Calculated properties

According to HSE06 ΔSCF on r2SCAN+rVV10 geometries, a C atom (in C11H20O2; bonded to O and 2 C, and to C of the surface) of reacted 2,2,6,6-tetramethyl-3,5-heptanedione (enol) (turned into C12H23O2 (with CH3 from the slab, on Si)) on a-SiO₂ with 2.1 OSiMe3/nm² and 2.1 OH/nm² (adsorbed at an areal density of 0.69/nm²) (remark: its lab check passed, but had no case like this; one small patch, and a learned potential made the glass; the surface is metastable, as it has a lower form; other products may be lower) has an EB(C 1s) (adsorbate-free surface E_vac = 0, calibrated to one experimental line) of 291.21 eV.